Simulation summary

compound, space group, case, functional, surface formation energy [J m-2]
Ta5Pd, P4/mmm, "(110) surface, 7.0 Å film", EAM (force field), 1.88
SrCa2Ir, Cmcm, "(001) surface, 4.6 Å film", DFT-LDA, 0.83